## excess fluorine atom in a-WSi2, mean value for the set of cells
r2SCAN on a learned potential's geometries results
remark: a learned potential made the glass; too high, as those sites weren't relaxed in DFT
median ΔE of the other sites relative to the lowest-energy site: 2.40 eV

## excess carbon atom in a-TiN, mean value for the set of cells
r2SCAN on a learned potential's geometries results
remark: a learned potential made the glass; too high, as those sites weren't relaxed in DFT
median ΔE of the other sites relative to the lowest-energy site: 3.28 eV

## excess hydrogen atom in a-W64B20N16, mean value for the set of cells
r2SCAN on a learned potential's geometries results
remark: a learned potential made the glass; too high, as those sites weren't relaxed in DFT
median ΔE of the other sites relative to the lowest-energy site: 0.92 eV